Calculated properties

LAK ΔSCF on r2SCAN geometries run on a-InZnO (In:Zn = 1:5), Zn atom (neighbours O at 1.90, 1.91 and 2.00 Å; nearest metal Zn at 3.03 Å; 2.76 Å from the defect) at an O vacancy (charge +2; the missing O was bonded to 3 In and 1 Zn; nearest metals In at 2.3 Å, In at 2.4 Å, In at 2.7 Å, Zn at 2.8 Å and Zn at 3.2 Å) (remark: not checked against measurements; a learned potential made the glass; without the cell's charged background, about 0.2 eV higher per unit of positive charge) finished: Zn 2p XPS binding energy shift vs. the mean over Zn atoms in the defect-free film = 0.99 eV
r2SCAN ΔSCF run on a-InZnO (In:Zn = 1:3), Zn atom (with a share of the trapped electrons; neighbours O at 1.98, 2.05 and 2.10 Å; nearest metal Zn at 2.45 Å; 4.29 Å from the defect) at interstitial H (charge -1; as a hydroxyl; nearest metals Zn at 2.4 Å, Zn at 2.4 Å, Zn at 2.7 Å, Zn at 2.8 Å and Zn at 2.9 Å) (remark: not checked against measurements; a learned potential made the glass; it may ionize in a larger cell; metals trap two of the electrons, and in HSE06 such forms are almost never as stable as charge +1; includes a lasting rearrangement of the glass; without the cell's charged background, about 0.2 eV higher per unit of positive charge) finished: Zn 2p XPS binding energy shift vs. the mean over Zn atoms in the defect-free film = -0.08 eV
LAK ΔSCF on r2SCAN geometries run on a-GaZnO (Ga:Zn = 1:5), Zn atom (neighbours O at 1.80, 1.84 and 2.06 Å; nearest metal Ga at 2.75 Å; 2.06 Å from the defect) at an O vacancy (charge +2; the missing O was bonded to 1 Ga and 3 Zn; nearest metals Ga at 2.0 Å, Zn at 2.1 Å, Zn at 2.6 Å, Zn at 2.7 Å and Ga at 3.2 Å) (remark: not checked against measurements; a learned potential made the glass; without the cell's charged background, about 0.2 eV higher per unit of positive charge) finished: Zn 2p XPS binding energy shift vs. the mean over Zn atoms in the defect-free film = 1.50 eV
LAK ΔSCF on r2SCAN geometries run on a-GaZnO (Ga:Zn = 1:1), Zn atom (with a share of the trapped electrons; neighbours O at 1.89, 1.93 and 2.18 Å; nearest metal Ga at 2.40 Å; 4.86 Å from the defect) at interstitial H (charge -1; as a hydroxyl; nearest metals Zn at 2.4 Å, Ga at 2.4 Å, Zn at 2.4 Å, Zn at 2.6 Å and Ga at 3.2 Å) (remark: not checked against measurements; a learned potential made the glass; metals trap two of the electrons; includes a lasting rearrangement of the glass; without the cell's charged background, about 0.2 eV higher per unit of positive charge) finished: Zn 2p XPS binding energy shift vs. the mean over Zn atoms in the defect-free film = -0.51 eV
HSE06 ΔSCF on r2SCAN geometries run on gallium nitride (GaN), complex formed by a fluorine-on-nitrogen substitution and a zinc-on-gallium substitution (F_N–Zn_Ga), charge -1, atom: Zn with 3 N at 1.96 to 1.99 Å and 1 F at 2.08 Å, part of the defect (remark: such values missed their lab check, which had only other elements) finished: Zn 2p binding energy minus that of zinc substituting for gallium in charge state -1 = 0.62 eV
r2SCAN ΔSCF run on amorphous In-Zn oxide (In:Zn = 2:1), Zn atom (with a share of the trapped electrons; neighbours O at 1.92, 2.00 and 2.02 Å; nearest metal Zn at 2.41 Å; 1.82 Å from the defect) at an O vacancy with one H 3.7 Å away (charge -1; as H on metal; the missing O was bonded to 1 In and 2 Zn; the metals nearest to the vacant site are Zn at 1.7 Å, In at 1.8 Å, Zn at 1.8 Å, Zn at 3.0 Å and In at 3.4 Å) (remark: not checked against measurements; a learned potential made the glass; it may ionize in a larger cell; metals trap two of the electrons, and in HSE06 such forms are almost never as stable as charge +1; without the cell's charged background, about 0.2 eV higher per unit of positive charge) finished: Zn 2p XPS binding energy shift vs. the mean over Zn atoms in the defect-free film = -0.39 eV
r2SCAN ΔSCF run on beta-Ga2O3 (space group C2/m, No. 12), complex formed by a titanium-on-gallium substitution and a zinc-on-gallium substitution (Ti_Ga–Zn_Ga), charge 0, on the Ga site with 6 O at 1.94 to 2.07 Å, atom: Zn with 6 O at 1.98 to 2.26 Å, part of the defect (remark: such values missed their lab check, which had only other elements) finished: Zn 2p binding energy minus that of zinc substituting for gallium in charge state -1 = 0.63 eV, Zn 2p initial-state CLS vs. Zn_Ga (q = -1) = 0.68 eV, final-state contribution to the Zn 2p core-level shift relative to Zn on the Ga site in charge state -1 = -0.05 eV
HSE06 ΔSCF on r2SCAN geometries run on amorphous In-Ga-Zn oxide (In:Ga:Zn = 5:1:6), random atom, defect-free (remark: not checked against measurements; a learned potential made the glass) finished: mean Zn 2p core-level binding-energy shift over 14 sites (relative to the Zn mean in the defect-free film) = -0.03 eV, XPS binding-energy shift of Zn 2p from the zinc average in the defect-free film (lowest value among 14 sites) = -0.37 eV, Zn 2p BE shift vs. the defect-free film's Zn mean (highest of 14 sites) = 0.58 eV, Zn 2p ΔBE spread (1σ over 14 sites) = 0.27 eV, mean Zn 2p core-level binding-energy shift over the 10 sites bonded to 4 O (relative to the Zn mean in the defect-free film) = 0.02 eV, mean Zn 2p core-level binding-energy shift over the 4 sites bonded to 5 O (relative to the Zn mean in the defect-free film) = -0.14 eV
r2SCAN ΔSCF run on a-GaZnO (Ga:Zn = 1:2), Zn atom (with a share of the trapped electrons; neighbours O at 1.93, 1.98 and 1.99 Å; nearest metal Ga at 2.47 Å; 1.51 Å from the defect) at an O vacancy (charge 0; the missing O was bonded to 1 Ga and 2 Zn; nearest metals Ga at 1.5 Å, Zn at 1.5 Å, Zn at 2.1 Å, Ga at 3.2 Å and Zn at 3.4 Å) (remark: not checked against measurements; a learned potential made the glass) finished: Zn 2p XPS binding energy shift vs. the mean over Zn atoms in the defect-free film = 0.05 eV
r2SCAN ΔSCF run on a-InZnO (In:Zn = 1:2), Zn atom (with a share of the trapped electrons; neighbours O at 1.92, 2.03 and 2.09 Å; nearest metal Zn at 2.58 Å; 1.6 Å from the defect) at an O vacancy (charge 0; the missing O was bonded to 3 In and 2 Zn; nearest metals Zn at 1.6 Å, In at 1.9 Å, In at 2.4 Å, Zn at 2.4 Å and In at 2.7 Å) (remark: not checked against measurements; a learned potential made the glass; includes a lasting rearrangement of the glass) finished: Zn 2p XPS binding energy shift vs. the mean over Zn atoms in the defect-free film = -0.20 eV
PBEsol ΔSCF on HSE06 geometries run on amorphous Al2O3 on an amorphous InGaZn4O7 substrate, Zn atom (bonded to 3 O at 1.97 to 2.07 Å and 1 N at 2.00 Å; bonded to the added N; 3.1 Å into the amorphous InGaZn4O7 from the interface) at an O vacancy with added N (charge +4; spin moment 1 μB; 1.7 Å into the amorphous InGaZn4O7 from the interface) in a stack (remark: atoms' shifts narrowly missed their lab check; one small model of the interface; the mean of any spin-split line; includes a wider rearrangement of the stack; atoms move off their sites) finished: Zn 2p core-electron binding energy shift (ΔCEBE), zeroed at the interior average of the amorphous InGaZn4O7 film without the defect = 1.11 eV
r2SCAN ΔSCF run on amorphous InGaZnO_x (In/Ga/Zn molar ratio 1/3/6), Zn atom (neighbours O at 1.94, 1.97 and 2.05 Å; H at 1.62 Å; nearest metal Ga at 3.10 Å; 1.62 Å from the defect) at an O vacancy with one H 3.6 Å away (charge -1; as H on metal; the missing O was bonded to 4 Zn; the metals nearest to the vacant site are Zn at 1.6 Å, In at 1.6 Å, Zn at 1.9 Å, Zn at 3.3 Å and Zn at 3.5 Å) (remark: not checked against measurements; a learned potential made the glass; metals trap two of the electrons, and in HSE06 such forms are almost never as stable as charge +1; without the cell's charged background, about 0.2 eV higher per unit of positive charge) finished: Zn 2p XPS binding energy shift vs. the mean over Zn atoms in the defect-free film = -0.12 eV
HSE06 ΔSCF on r2SCAN geometries run on a-GaZnO (Ga:Zn = 2:1), Zn atom (neighbours O at 1.92, 1.95, 1.95 and 1.96 Å; nearest metal Zn at 2.78 Å), sample 7, generated by quenching, no defect introduced (remark: not checked against measurements; a learned potential made the glass) finished: Zn 2p XPS binding energy shift vs. the mean over Zn atoms in the defect-free film = 0.08 eV
r2SCAN ΔSCF run on a-InZnO (In:Zn = 5:1), Zn atom (neighbours O at 1.95, 2.03 and 2.06 Å; H at 1.67 Å; nearest metal In at 3.01 Å; 1.67 Å from the defect) at an O vacancy holding two H (charge +2; as one H on metal and a hydroxyl; the missing O was bonded to 2 In and 1 Zn; nearest metals Zn at 1.8 Å, In at 2.2 Å, In at 2.5 Å, In at 3.4 Å and In at 3.4 Å) (remark: not checked against measurements; a learned potential made the glass; without the cell's charged background, about 0.2 eV higher per unit of positive charge) finished: Zn 2p XPS binding energy shift vs. the mean over Zn atoms in the defect-free film = 0.65 eV
LAK ΔSCF on r2SCAN geometries run on a-InZnO (In:Zn = 1:1), Zn atom (neighbours O at 1.89, 1.93, 1.99 and 2.07 Å; nearest metal Zn at 2.82 Å; 2.58 Å from the defect) at interstitial H (charge +1; as a hydroxyl; nearest metals Zn at 2.3 Å, Zn at 2.3 Å, Zn at 2.6 Å, Zn at 2.9 Å and In at 3.0 Å) (remark: not checked against measurements; a learned potential made the glass; without the cell's charged background, about 0.2 eV higher per unit of positive charge) finished: Zn 2p XPS binding energy shift vs. the mean over Zn atoms in the defect-free film = 0.21 eV
r2SCAN ΔSCF run on amorphous In-Ga-Zn oxide (In:Ga:Zn = 3:2:1), Zn atom (neighbours O at 1.92, 1.97, 1.97 and 2.14 Å; nearest metal Zn at 2.98 Å), defect-free, quenched sample 3 (remark: not checked against measurements; a learned potential made the glass) finished: Zn 2p XPS binding energy shift vs. the mean over Zn atoms in the defect-free film = -0.10 eV
HSE06 ΔSCF on r2SCAN geometries run on amorphous InGaZnO_x (In/Ga/Zn molar ratio 3/1/1), Zn atom (neighbours O at 1.92, 1.98, 2.01 and 2.02 Å; nearest metal Zn at 2.85 Å), sample 5, generated by quenching, no defect introduced (remark: not checked against measurements; a learned potential made the glass) finished: Zn 2p XPS binding energy shift vs. the mean over Zn atoms in the defect-free film = 0.12 eV
LAK ΔSCF on r2SCAN geometries run on amorphous InGaZnO_x (In/Ga/Zn molar ratio 1/1/2), Zn atom (neighbours O at 1.92, 2.00 and 2.05 Å; H at 1.69 Å; nearest metal Zn at 3.03 Å; 1.69 Å from the defect) at an O vacancy holding one H (charge +1; as H on metal; the missing O was bonded to 1 Ga and 3 Zn; nearest metals Zn at 1.8 Å, Zn at 1.8 Å, Zn at 2.2 Å, Ga at 2.7 Å and Zn at 3.3 Å) (remark: not checked against measurements; a learned potential made the glass; without the cell's charged background, about 0.2 eV higher per unit of positive charge) finished: Zn 2p XPS binding energy shift vs. the mean over Zn atoms in the defect-free film = 0.21 eV
r2SCAN ΔSCF run on a-InGaZnO4 model prepared by cooling at 270 K/ps, metal with a share of the trapped electrons at an O vacancy holding one H (charge -1; with two electrons trapped on metals) (remark: not checked against measurements; a learned potential made the glass; without the cell's charged background, about 0.2 eV higher per unit of positive charge; most sites may ionize in a larger cell; most sites include a lasting rearrangement of the glass; most sites are probably less stable than at charge +1) finished: Zn 2p BE shift vs. the defect-free film's Zn mean (average of 11 Zn sites) = -0.06 eV, Zn 2p BE shift vs. the defect-free film's Zn mean (lowest of 11 Zn sites) = -1.06 eV, Zn 2p core-level binding energy shift relative to the Zn average in the defect-free film (maximum over 11 sites where the atom is Zn) = 0.54 eV
HSE06 ΔSCF run on amorphous HfO2 on an amorphous In3GaZn2O8 substrate, Zn atom (bonded to 3 O at 1.86 to 1.92 Å; 1.3 Å from the defect's centre; 1.5 Å into the amorphous In3GaZn2O8 from the interface) at an O vacancy with added 2 H (charge +4; 0.3 Å into the amorphous In3GaZn2O8 from the interface) in a stack (remark: atoms' shifts narrowly missed their lab check; one small model of the interface; includes a wider rearrangement of the stack; the passivant doesn't stay bonded at the defect) finished: Zn 2p BE shift vs. the same atom without the defect = 1.89 eV
PBEsol ΔSCF on HSE06 geometries run on amorphous Al2O3 on an amorphous InGa3Zn2O8 substrate, Zn atom (bonded to 3 O at 1.98 to 2.23 Å and 1 Ga at 2.56 Å; 1.5 Å from the defect's centre; 6.5 Å into the amorphous InGa3Zn2O8 from the interface) at an O vacancy (charge 0; 6.5 Å into the amorphous InGa3Zn2O8 from the interface) in a stack (remark: atoms' shifts narrowly missed their lab check; one small model of the interface) finished: Zn 2p BE shift vs. the same atom without the defect = -0.17 eV, Zn 2p core-level shift in the initial-state approximation, with respect to the same atom in the absence of the defect = 0.53 eV, final-state contribution to the Zn 2p core-level shift relative to the same atom without the defect = -0.70 eV
HSE06 ΔSCF on r2SCAN geometries run on amorphous InGaZnO_x (In/Ga/Zn molar ratio 2/1/3), Zn atom (neighbours O at 2.03, 2.05, 2.07, 2.09 and 2.19 Å; nearest metal In at 2.85 Å), sample 6, generated by quenching, no defect introduced (remark: not checked against measurements; a learned potential made the glass) finished: Zn 2p XPS binding energy shift vs. the mean over Zn atoms in the defect-free film = -0.06 eV
HSE06 ΔSCF on r2SCAN geometries run on amorphous In-Ga-Zn oxide (In:Ga:Zn = 1:4:1), Zn atom (neighbours O at 1.94, 1.98, 2.01 and 2.10 Å; nearest metal Ga at 2.90 Å; 2.41 Å from the defect) at interstitial H (charge +1; as a hydroxyl; nearest metals Zn at 2.4 Å, In at 2.7 Å, In at 2.8 Å, Zn at 2.9 Å and Ga at 3.2 Å) (remark: not checked against measurements; a learned potential made the glass; without the cell's charged background, about 0.2 eV higher per unit of positive charge) finished: Zn 2p XPS binding energy shift vs. the mean over Zn atoms in the defect-free film = 0.61 eV
HSE06 ΔSCF on r2SCAN geometries run on zinc-blende ZnS (space group F-43m, No. 216), complex formed by a sodium-on-zinc substitution and a vacant zinc site (Na_Zn–Va_Zn), charge -1, atom: Zn with 4 S at 2.30 to 2.41 Å and 1 Na at 2.97 Å, 3.0 Å from the defect (remark: such values missed their lab check, which had only other elements) finished: binding-energy shift of the Zn 2p photoemission peak from its position in the defect-free material = -0.70 eV
r2SCAN ΔSCF run on amorphous In-Ga-Zn oxide (In:Ga:Zn = 1:1:4), nearest metal to an H on metal at interstitial H (charge -1) (remark: not checked against measurements; a learned potential made the glass; without the cell's charged background, about 0.2 eV higher per unit of positive charge; some sites include a lasting rearrangement of the glass; most sites probably have a lower form) finished: site-averaged zinc 2p core-electron binding energy shift (ΔCEBE) for the 14 sites bonded to 3 oxygen and 1 hydrogen atoms, relative to the zinc mean in the defect-free film = 0.15 eV, site-averaged zinc 2p core-electron binding energy shift (ΔCEBE) for the 3 sites bonded to 4 oxygen and 1 hydrogen atoms, relative to the zinc mean in the defect-free film = 0.02 eV
LAK ΔSCF on r2SCAN geometries run on amorphous In-Ga-Zn oxide (In:Ga:Zn = 1:2:1), Zn atom (neighbours O at 1.92, 1.93 and 1.94 Å; H at 1.76 Å; nearest metal Zn at 3.12 Å; 1.76 Å from the defect) at an O vacancy holding two H (charge +2; as one H on metal and a hydroxyl; the missing O was bonded to 2 In, 1 Ga and 1 Zn; nearest metals Zn at 2.0 Å, In at 2.2 Å, In at 2.3 Å, Ga at 2.5 Å and In at 3.4 Å) (remark: not checked against measurements; a learned potential made the glass; without the cell's charged background, about 0.2 eV higher per unit of positive charge) finished: Zn 2p XPS binding energy shift vs. the mean over Zn atoms in the defect-free film = 0.13 eV
HSE06 ΔSCF on r2SCAN geometries run on amorphous InGaZnO_x (In/Ga/Zn molar ratio 4/1/1), Zn atom (neighbours O at 2.00, 2.02, 2.08, 2.12 and 2.13 Å; nearest metal In at 3.02 Å), sample 7, generated by quenching, no defect introduced (remark: not checked against measurements; a learned potential made the glass) finished: Zn 2p XPS binding energy shift vs. the mean over Zn atoms in the defect-free film = -0.37 eV
r2SCAN ΔSCF run on copper oxide (Cu2O) (space group Pn-3m, No. 224), complex formed by a sodium-on-copper substitution and a zinc-on-copper substitution (Na_Cu–Zn_Cu), charge -1, atom: Zn with 2 O at 2.05 Å and 4 Cu at 2.44 to 2.62 Å, part of the defect (remark: such values missed their lab check, which had only other elements; less sure, as charge may have moved towards the hole) finished: Zn 2p binding energy minus that of zinc substituting for copper in charge state +1 = -2.22 eV, final-state contribution to the Zn 2p core-level shift relative to Zn on the Cu site in charge state +1 = -0.17 eV
r2SCAN ΔSCF on HSE06 geometries run on amorphous HfO2 on an amorphous InGaZn4O7 substrate, Zn atom (bonded to 3 O at 1.95 to 2.10 Å and 2 F at 2.07 to 2.17 Å; bonded to the added F; 1.1 Å into the amorphous InGaZn4O7 from the interface) at an O vacancy with added 2 F (charge 0; 1.3 Å into the amorphous InGaZn4O7 from the interface) in a stack (remark: atoms' shifts narrowly missed their lab check; one small model of the interface) finished: Zn 2p core-electron binding energy shift (ΔCEBE), zeroed at the interior average of the amorphous InGaZn4O7 film without the defect = 0.31 eV
r2SCAN ΔSCF on HSE06 geometries run on amorphous SiO2 on amorphous InGaZnO4 (model 2), Zn atom (bonded to 3 O at 1.94 to 2.01 Å and 1 N at 2.01 Å; bonded to the added N; 2.3 Å into the amorphous InGaZnO4 from the interface) at N on O's site with added H (charge +6; 0.2 Å into the amorphous InGaZnO4 from the interface) in a stack (remark: atoms' shifts narrowly missed their lab check; one small model of the interface; includes a wider rearrangement of the stack; an unsure alignment) finished: Zn 2p core-electron binding energy shift (ΔCEBE), zeroed at the interior average of the amorphous InGaZnO4 film without the defect = 1.78 eV
PBEsol ΔSCF on r2SCAN geometries run on cubic In2O3, complex formed by a tungsten-on-indium substitution and a zinc-on-indium substitution (W_In–Zn_In), charge +2, on the In site with 6 O at 2.13 to 2.23 Å, atom: Zn with 4 O at 1.96 to 2.15 Å, part of the defect (remark: such values missed their lab check, which had only other elements) finished: Zn 2p binding energy minus that of zinc substituting for indium in charge state -1 = 1.33 eV
HSE06 ΔSCF on r2SCAN geometries run on amorphous InGaZnO_x (In/Ga/Zn molar ratio 10/1/1), Zn atom (neighbours O at 1.90, 1.94, 2.02, 2.19 and 2.23 Å; nearest metal In at 2.93 Å), sample 5, generated by quenching, no defect introduced (remark: not checked against measurements; a learned potential made the glass) finished: Zn 2p XPS binding energy shift vs. the mean over Zn atoms in the defect-free film = -0.38 eV